| Formula | Symmetry | Case | Theory | Result | expt. |
|---|---|---|---|---|---|
| In₆GaAlAs₈ (indium gallium aluminum arsenide) | R3m, rhombohedral | - | PET-OMAD-S (machine-learned potential) | G_Hill 26.08 GPa; aggregate Young's modulus Y (VRH) 67.51 GPa; elastic modulus C11 94.90 GPa; elastic modulus C12 36.81 GPa; elastic modulus C13 31.31 GPa; elastic modulus C33 103.8 GPa | - |
| Hg₂GeSiAs₄ | I4̄, tetragonal | - | PET-OMat-S (machine-learned potential) | G_Hill 26.18 GPa; aggregate Young's modulus Y (VRH) 67.60 GPa; elastic modulus C11 79.68 GPa; elastic modulus C12 41.74 GPa; elastic modulus C13 42.50 GPa; elastic modulus C33 72.31 GPa | - |
| Zr₄B₂SbS | P6̄m2, hexagonal | - | PBEsol | G_Hill 94.49 GPa; aggregate Young's modulus Y (VRH) 231.5 GPa; elastic modulus C11 244.9 GPa; elastic modulus C12 76.17 GPa; elastic modulus C13 90.24 GPa; elastic modulus C33 262.5 GPa | - |
| FrNa₂AsO₄ | I4̄2m, tetragonal | - | PET-MAD-S 1.6 (machine-learned potential) | G_Hill 16.23 GPa; aggregate Young's modulus Y (VRH) 43.18 GPa; elastic modulus C11 72.60 GPa; elastic modulus C12 41.29 GPa; elastic modulus C13 26.67 GPa; elastic modulus C33 56.13 GPa | - |
| RbAlS₂ (rubidium aluminum sulfide) | Ama2, orthorhombic | - | SevenNet-0 (machine-learned potential) | G_Hill 4.47 GPa; aggregate Young's modulus Y (VRH) 12.18 GPa; Poisson's ratio ν_H in the Hill approximation 0.361; longitudinal sound speed in the polycrystalline material 3.062 km/s; polycrystalline shear wave velocity 1.429 km/s; θ_D from the mean sound velocity 148.7 K | - |
| BC8 Si | - | at 6 GPa | PBEsol | G_Hill 62.83 GPa; aggregate Young's modulus Y (VRH) 159.7 GPa; elastic modulus C11 206.5 GPa; elastic modulus C12 71.06 GPa; elastic modulus C44 59.78 GPa; Poisson's ratio ν_H in the Hill approximation 0.271 | Si (Fd-3m) at ambient pressure: shear modulus = 66.2 GPa, Poisson's ratio = 0.23 (substrate); Si (diamond cubic, Fd-3m) at ambient pressure: Young's modulus = 179 GPa (298 K) |
| Nb₂W₂CN₃ | Pm, monoclinic | - | SevenNet-l3i5 (machine-learned potential) | G_Hill 125.1 GPa; aggregate Young's modulus Y (VRH) 332.4 GPa; Poisson's ratio ν_H in the Hill approximation 0.329; longitudinal sound speed in the polycrystalline material 6.491 km/s; polycrystalline shear wave velocity 3.278 km/s; θ_D from the mean sound velocity 494.5 K | - |
| LaNbO₄ (lanthanum niobium oxide) | P2/c, monoclinic | - | PET-OMAD-S (machine-learned potential) | G_Hill 50.93 GPa; aggregate Young's modulus Y (VRH) 132.4 GPa; Poisson's ratio ν_H in the Hill approximation 0.299; longitudinal sound speed in the polycrystalline material 5.521 km/s; polycrystalline shear wave velocity 2.954 km/s; θ_D from the mean sound velocity 407.3 K | - |
| InP | Cmc21 | - | PET-OMAD-S (machine-learned potential) | G_Hill 29.94 GPa; aggregate Young's modulus Y (VRH) 77.64 GPa; Poisson's ratio ν_H in the Hill approximation 0.297; longitudinal sound speed in the polycrystalline material 4.663 km/s; polycrystalline shear wave velocity 2.507 km/s; θ_D from the mean sound velocity 283.5 K | InP (F-43m): shear modulus = 34 GPa, Young's modulus = 89 GPa, Poisson's ratio = 0.36, longitudinal speed of sound = 5.13 km/s; InP (zincblende, F-43m): transverse speed of sound = 3.103 km/s (300 K, one of two shear modes), Debye temperature = 321 K (0 K) |
| TiTaWMo | Pm | - | EAM (force field) | G_Hill 87.96 GPa; aggregate Young's modulus Y (VRH) 230.1 GPa; Poisson's ratio ν_H in the Hill approximation 0.308; longitudinal sound speed in the polycrystalline material 5.018 km/s; polycrystalline shear wave velocity 2.644 km/s; θ_D from the mean sound velocity 343.8 K | - |
| ZnHg4SSe4 | Imm2 | - | PBEsol | G_Hill 16.35 GPa; aggregate Young's modulus Y (VRH) 44.68 GPa; Poisson's ratio ν_H in the Hill approximation 0.366; longitudinal sound speed in the polycrystalline material 3.200 km/s; polycrystalline shear wave velocity 1.470 km/s; θ_D from the mean sound velocity 165.1 K | - |
| SrInAlSe₄ (strontium indium aluminum selenide) | P4/nbm, tetragonal | - | PET-MAD-S 1.6 (machine-learned potential) | G_Hill 17.83 GPa; aggregate Young's modulus Y (VRH) 45.08 GPa; elastic modulus C11 49.61 GPa; elastic modulus C12 20.62 GPa; elastic modulus C13 16.25 GPa; elastic modulus C33 86.72 GPa | - |
| K₃AgAu₂Cl₆ (potassium silver gold chloride) | C2/m, monoclinic | - | PBEsol | G_Hill 1.28 GPa; aggregate Young's modulus Y (VRH) 3.68 GPa; maximum zone-centre phonon frequency ω_max of the modelled cell 349.4 cm⁻¹; formation energy referenced to the C2/m phases of KAuCl₂ and KAgCl₂ -0.870 meV per atom; Poisson's ratio ν_H in the Hill approximation 0.441; longitudinal sound speed in the polycrystalline material 1.983 km/s | - |
| Cs₂SrS₂O₈ | R3̄m, rhombohedral | - | PBEsol | G_Hill 8.83 GPa; aggregate Young's modulus Y (VRH) 24.04 GPa; elastic modulus C11 51.31 GPa; elastic modulus C12 39.71 GPa; elastic modulus C13 16.27 GPa | - |
| CdGaPSe | R3m, rhombohedral | - | PET-MAD-S 1.6 (machine-learned potential) | G_Hill 30.52 GPa; aggregate Young's modulus Y (VRH) 78.62 GPa; elastic modulus C11 103.4 GPa; elastic modulus C12 36.47 GPa; elastic modulus C13 37.04 GPa; elastic modulus C33 132.1 GPa | - |
| ordered Cd₀.₂Zn₀.₈Te | R3m, rhombohedral | - | SevenNet-l3i5 (machine-learned potential) | G_Hill 17.16 GPa; aggregate Young's modulus Y (VRH) 45.25 GPa; elastic modulus C11 65.04 GPa; elastic modulus C12 32.77 GPa; elastic modulus C13 24.45 GPa; elastic modulus C33 80.47 GPa | - |
| HfTiSi (hafnium titanium silicide) | P6̄2m, hexagonal | - | PET-OMat-S (machine-learned potential) | G_Hill 74.47 GPa; aggregate Young's modulus Y (VRH) 189.3 GPa; elastic modulus C11 231.7 GPa; elastic modulus C12 85.12 GPa; elastic modulus C13 104.6 GPa; elastic modulus C33 188.6 GPa | - |
| In5SnBiSb2Te | P1 | - | BEEF-vdW | G_Hill 14.56 GPa; aggregate Young's modulus Y (VRH) 37.43 GPa; maximum zone-centre phonon frequency ω_max of the modelled cell 169.0 cm⁻¹; Poisson's ratio ν_H in the Hill approximation 0.285; longitudinal sound speed in the polycrystalline material 2.991 km/s; polycrystalline shear wave velocity 1.640 km/s | - |
| TmLa2O4I | P4/mmm | - | SevenNet-l3i5 (machine-learned potential) | G_Hill 32.43 GPa; aggregate Young's modulus Y (VRH) 83.72 GPa; elastic modulus C11 139.9 GPa; elastic modulus C12 55.35 GPa; elastic modulus C13 30.93 GPa; elastic modulus C33 101.2 GPa | - |
| Ba₂La₄SO₇ | R3m, rhombohedral | - | PBEsol | G_Hill 17.77 GPa; aggregate Young's modulus Y (VRH) 49.69 GPa; maximum zone-centre phonon frequency ω_max of the modelled cell 457.4 cm⁻¹; Poisson's ratio ν_H in the Hill approximation 0.398; longitudinal sound speed in the polycrystalline material 4.376 km/s; polycrystalline shear wave velocity 1.799 km/s | - |
| Ge₂SnN₄ | R3m, rhombohedral | - | PET-MAD-S 1.6 (machine-learned potential) | G_Hill 129.0 GPa; aggregate Young's modulus Y (VRH) 321.7 GPa; elastic modulus C11 408.0 GPa; elastic modulus C12 127.6 GPa; elastic modulus C13 93.90 GPa; elastic modulus C33 457.9 GPa | - |
| VNb₂TaC₄ (vanadium niobium tantalum carbide) | Pmmm, orthorhombic | - | PET-MAD-S 1.6 (machine-learned potential) | G_Hill 159.1 GPa; aggregate Young's modulus Y (VRH) 390.8 GPa; Poisson's ratio ν_H in the Hill approximation 0.229; longitudinal sound speed in the polycrystalline material 7.086 km/s; polycrystalline shear wave velocity 4.203 km/s; θ_D from the mean sound velocity 628.2 K | - |
| AlTlSb₂ (aluminum thallium antimonide) | I4̄2d, tetragonal | - | PBEsol | G_Hill 21.69 GPa; aggregate Young's modulus Y (VRH) 55.85 GPa; elastic modulus C11 62.90 GPa; elastic modulus C12 33.57 GPa; elastic modulus C13 34.34 GPa; elastic modulus C33 63.73 GPa | - |
| intermetallic AuInBi | P6₃mc, hexagonal | - | PET-OMat-S (machine-learned potential) | G_Hill 11.15 GPa; aggregate Young's modulus Y (VRH) 31.17 GPa; elastic modulus C11 78.53 GPa; elastic modulus C12 54.14 GPa; elastic modulus C13 38.93 GPa; elastic modulus C33 53.71 GPa | - |